formula  system  method  BE relative to the VBM [eV]  XPS chemical shift [eV]  initial-state contribution to the core-level shift [eV]  screening contribution to ΔEB [eV]
pyrochlore calcium pyrotantalate  inner-shell 2p electrons of Ca atoms, reference: calcium, in space group 225  r²SCAN  344.59  -1.61  -4.14  2.53